Computed values

Formula  System  Functional  Remark  Result
gaseous SiClBr2I⁺  doublet, cation of: dibromochloroiodosilane  ωB97X-D3(BJ)  -  net Hirshfeld charge on the Si atom 0.32 e; net Hirshfeld charge on the Cl atom 0.03 e; minimum Hirshfeld charge on a single Br atom 0.09 e; Hirshfeld charge of the most positive bromine atom 0.15 e; net Hirshfeld charge on the I atom 0.41 e; Hirshfeld Nα − Nβ for the Si atom 0.01
gaseous SiCl(OMe)2⁺  singlet, cation of: chlorodimethoxosilicon  ωB97X-D3(BJ)  -  net Hirshfeld charge on the Si atom 0.78 e; net Hirshfeld charge on the Cl atom 0.09 e; Hirshfeld charge per OMe ligand 0.06 e
gaseous SiMeBr2  name: dibromo(methyl)silicon  ωB97X-D3(BJ)  -  net Hirshfeld charge on the Si atom 0.25 e; Hirshfeld (stockholder) charge of the coordinated methyl group -0.04 e; per-atom Br Hirshfeld charge -0.10 e; Hirshfeld Nα − Nβ for the Si atom 0.67; spin population on the CH₃ ligand from Hirshfeld analysis 0.10; Hirshfeld spin on each Br 0.12
gaseous Si(OMe)3(OPh)⁺  doublet, cation of: trimethoxy(phenoxy)silane  ωB97X-D3(BJ)  -  net Hirshfeld charge on the Si atom 0.60 e; minimum q_Hirshfeld among the OMe ligands -0.07 e; highest sum of Hirshfeld atomic charges within one methoxide ligand -0.06 e; Hirshfeld charge on the phenoxo ligand 0.60 e; Hirshfeld Nα − Nβ for the Si atom 0.01; integrated Hirshfeld spin density on each methoxo ligand 0
gaseous SiH2(py)⁻  doublet, anion of: dihydrido(pyridine)silicon  ωB97X-D3(BJ)  -  net Hirshfeld charge on the Si atom -0.20 e; Hirshfeld charge per terminal H on the central Si atom -0.15 e; Hirshfeld charge on the pyridine ligand -0.49 e; Hirshfeld Nα − Nβ for the Si atom 0.02; Hirshfeld atomic spin population of each lone hydrogen atom on the central silicon 0.01; Hirshfeld spin population on the pyridine ligand 0.97
gaseous SiMe(NMe2)2  name: bis(dimethylamido)(methyl)silicon  ωB97X-D3(BJ)  -  net Hirshfeld charge on the Si atom 0.29 e; Hirshfeld (stockholder) charge of the coordinated methyl group -0.09 e; Hirshfeld charge of the most electron-rich dimethylamido ligand -0.12 e; highest net Hirshfeld charge of any dimethylamide ligand -0.08 e; Hirshfeld Nα − Nβ for the Si atom 0.66; spin population on the CH₃ ligand from Hirshfeld analysis 0.11
gaseous SiHMe2  name: hydridodimethylsilicon  ωB97X-D3(BJ)  -  net Hirshfeld charge on the Si atom 0.25 e; Hirshfeld charge of the monatomic H ligand on the Si center -0.08 e; net Hirshfeld charge of each methyl (CH3) ligand -0.09 e; Hirshfeld Nα − Nβ for the Si atom 0.78; unpaired spin population on the terminal H of the central Si from Hirshfeld analysis 0.05; Hirshfeld spin population of each methyl group bound to the central atom 0.09
gaseous SiH3Ph  name: phenylsilane  ωB97X-D3(BJ)  -  net Hirshfeld charge on the Si atom 0.31 e; Hirshfeld charge per terminal H on the central Si atom -0.08 e; Hirshfeld charge on the phenyl ligand -0.08 e
gaseous SiCl3(SH)  name: trichloro(sulfanyl)silane  ωB97X-D3(BJ)  -  net Hirshfeld charge on the Si atom 0.31 e; per-atom Cl Hirshfeld charge -0.09 e; q_Hirshfeld(SH) -0.03 e
gaseous SiH(NEt2)⁻  doublet, anion of: (diethylamido)hydridosilicon  ωB97X-D3(BJ)  more diffuse functions might bind the anion more  net Hirshfeld charge on the Si atom -0.45 e; Hirshfeld charge of the monatomic H ligand on the Si center -0.16 e; Hirshfeld charge of the diethylamido group -0.40 e; Hirshfeld Nα − Nβ for the Si atom 0.79; unpaired spin population on the terminal H of the central Si from Hirshfeld analysis 0.04; NEt2 Hirshfeld spin population 0.18
gaseous SiOFBr⁺  doublet, cation of: bromofluorooxosilicon  ωB97X-D3(BJ)  -  net Hirshfeld charge on the Si atom 0.83 e; net Hirshfeld charge on the O atom -0.03 e; net Hirshfeld charge on the F atom -0.08 e; net Hirshfeld charge on the Br atom 0.27 e; Hirshfeld Nα − Nβ for the Si atom 0.05; Hirshfeld Nα − Nβ for the O atom 0.90
gaseous SiOCl⁺  singlet, cation of: chlorooxosilicon  ωB97X-D3(BJ)  -  net Hirshfeld charge on the Si atom 0.99 e; net Hirshfeld charge on the O atom -0.25 e; net Hirshfeld charge on the Cl atom 0.26 e
gaseous SiClBr3⁻  doublet, anion of: tribromochlorosilane  ωB97X-D3(BJ)  -  net Hirshfeld charge on the Si atom 0.13 e; net Hirshfeld charge on the Cl atom -0.22 e; minimum Hirshfeld charge on a single Br atom -0.34 e; Hirshfeld charge of the most positive bromine atom -0.23 e; Hirshfeld Nα − Nβ for the Si atom 0.44; Hirshfeld Nα − Nβ for the Cl atom 0.04
gaseous SiH2(NCO)⁺  singlet, cation of: dihydrido(isocyanato)silicon  ωB97X-D3(BJ)  -  net Hirshfeld charge on the Si atom 0.86 e; per-atom H Hirshfeld charge 0.03 e; Hirshfeld charge on the isocyanato ligand 0.09 e
gaseous SiH2(OEt)  name: ethoxodihydridosilicon  ωB97X-D3(BJ)  -  net Hirshfeld charge on the Si atom 0.28 e; least positive Hirshfeld partial charge on a single terminal hydrogen at the silicon center -0.08 e; Hirshfeld charge of the most positive terminal H attached to the central Si -0.07 e; ethoxide ligand charge (Hirshfeld) -0.13 e; Hirshfeld Nα − Nβ for the Si atom 0.76; minimum Hirshfeld spin population ρs among H atoms bonded only to the central Si 0.06
gaseous SiBr(NMe2)⁻  doublet, anion of: bromo(dimethylamido)silicon  ωB97X-D3(BJ)  -  net Hirshfeld charge on the Si atom -0.21 e; net Hirshfeld charge on the Br atom -0.43 e; dimethylamido ligand charge (Hirshfeld) -0.36 e; Hirshfeld Nα − Nβ for the Si atom 0.79; Hirshfeld Nα − Nβ for the Br atom 0.07; Hirshfeld spin population on the dimethylamido ligand 0.14
gaseous Si(OMe)3(OAc)  name: (acetato)trimethoxysilane  ωB97X-D3(BJ)  -  net Hirshfeld charge on the Si atom 0.57 e; Hirshfeld charge per OMe ligand -0.13 e; Hirshfeld charge on the acetato ligand -0.17 e
gaseous Si(OH)2(OMe)⁻  singlet, anion of: dihydroxo(methoxo)silicon  ωB97X-D3(BJ)  -  net Hirshfeld charge on the Si atom -0.06 e; least positive Hirshfeld partial charge on a hydroxide ligand -0.29 e; max. Hirshfeld charge per OH ligand -0.28 e; methoxy group Hirshfeld charge q(OMe) -0.37 e
gaseous SiCpCl3⁻  doublet, anion of: trichloro(cyclopentadienyl)silane  ωB97X-D3(BJ)  -  net Hirshfeld charge on the Si atom 0.20 e; Hirshfeld partial charge on the cyclopentadienyl (Cp) ligand -0.33 e; minimum Hirshfeld charge on a single Cl atom -0.35 e; Hirshfeld charge of the most positive chlorine atom -0.23 e; Hirshfeld Nα − Nβ for the Si atom 0.52; integrated spin density on the cyclopentadienyl moiety (Hirshfeld partitioning) 0.05
gaseous SiF3(OEt)  name: ethoxytrifluorosilane  ωB97X-D3(BJ)  -  net Hirshfeld charge on the Si atom 0.65 e; per-atom F Hirshfeld charge -0.19 e; ethoxide ligand charge (Hirshfeld) -0.09 e
gaseous SiH4  name: silane  ωB97X-D3(BJ)  -  net Hirshfeld charge on the Si atom 0.28 e; per-atom H Hirshfeld charge -0.07 e
gaseous SiI(OMe)2⁺  singlet, cation of: iododimethoxosilicon  ωB97X-D3(BJ)  -  net Hirshfeld charge on the Si atom 0.67 e; net Hirshfeld charge on the I atom 0.23 e; Hirshfeld charge per OMe ligand 0.04 e
gaseous SiClBr⁻  doublet, anion of: bromochlorosilylene  ωB97X-D3(BJ)  -  net Hirshfeld charge on the Si atom -0.28 e; net Hirshfeld charge on the Cl atom -0.34 e; net Hirshfeld charge on the Br atom -0.38 e; Hirshfeld Nα − Nβ for the Si atom 0.83; Hirshfeld Nα − Nβ for the Cl atom 0.09; Hirshfeld Nα − Nβ for the Br atom 0.09
gaseous SiH(NH2)3⁺  doublet, cation of: triaminosilane  ωB97X-D3(BJ)  -  net Hirshfeld charge on the Si atom 0.56 e; Hirshfeld charge of the monatomic H ligand on the Si center -0.03 e; minimum Hirshfeld charge of any NH2 ligand 0.03 e; maximum Hirshfeld charge among the amido ligands 0.21 e; Hirshfeld Nα − Nβ for the Si atom 0.02; unpaired spin population on the terminal H of the central Si from Hirshfeld analysis 0.00
gaseous Si(NMe2)4⁺  doublet, cation of: tetrakis(dimethylamino)silane  ωB97X-D3(BJ)  -  net Hirshfeld charge on the Si atom 0.50 e; Hirshfeld charge of the most electron-rich dimethylamido ligand 0.01 e; highest net Hirshfeld charge of any dimethylamide ligand 0.24 e; Hirshfeld Nα − Nβ for the Si atom 0.01; lowest Hirshfeld spin population of any NMe2 ligand 0.00; maximum integrated Hirshfeld spin density on one dimethylamino group 0.50
gaseous Si(vinyl)4  name: tetravinylsilane  ωB97X-D3(BJ)  -  net Hirshfeld charge on the Si atom 0.38 e; Hirshfeld charge on each vinyl ligand -0.09 e
gaseous SiCl(NH2)⁻  doublet, anion of: amidochlorosilicon  ωB97X-D3(BJ)  -  net Hirshfeld charge on the Si atom -0.30 e; net Hirshfeld charge on the Cl atom -0.43 e; Hirshfeld charge on the NH2 ligand -0.27 e; Hirshfeld Nα − Nβ for the Si atom 0.84; Hirshfeld Nα − Nβ for the Cl atom 0.07; Hirshfeld spin density on the amido ligand 0.09
gaseous Si(OH)2(OEt)  name: ethoxodihydroxosilicon  ωB97X-D3(BJ)  -  net Hirshfeld charge on the Si atom 0.40 e; net Hirshfeld charge per coordinated OH group -0.14 e; ethoxide ligand charge (Hirshfeld) -0.13 e; Hirshfeld Nα − Nβ for the Si atom 0.71; integrated spin density per hydroxyl ligand (Hirshfeld partitioning) 0.10; Hirshfeld spin on the OEt group 0.10
gaseous SiCl3(OMe)⁺  doublet, cation of: trichloro(methoxy)silane  ωB97X-D3(BJ)  -  net Hirshfeld charge on the Si atom 0.46 e; minimum Hirshfeld charge on a single Cl atom 0.02 e; Hirshfeld charge of the most positive chlorine atom 0.04 e; methoxy group Hirshfeld charge q(OMe) 0.45 e; Hirshfeld Nα − Nβ for the Si atom 0.01; minimum Hirshfeld spin population on any Cl atom 0.00
gaseous Si(O)HMe  name: hydrido(methyl)oxosilicon  ωB97X-D3(BJ)  -  net Hirshfeld charge on the Si atom 0.54 e; net Hirshfeld charge on the O atom -0.48 e; Hirshfeld charge of the monatomic H ligand on the Si center -0.05 e; Hirshfeld (stockholder) charge of the coordinated methyl group -0.01 e
gaseous SiF3(NCO)  name: trifluoro(isocyanato)silane  ωB97X-D3(BJ)  -  net Hirshfeld charge on the Si atom 0.67 e; per-atom F Hirshfeld charge -0.17 e; Hirshfeld charge on the isocyanato ligand -0.14 e
gaseous SiH2(nPr)⁻  singlet, anion of: dihydrido(propyl)silicon  ωB97X-D3(BJ)  -  net Hirshfeld charge on the Si atom -0.34 e; Hirshfeld charge per terminal H on the central Si atom -0.16 e; Hirshfeld charge on the propyl ligand -0.34 e